1. π-erbium orthoborate, for T = 300 K: DFT (r2SCAN) frequency below which heat is carried (50%) 54 cm-1, frequency below which heat is carried (90%) 133 cm-1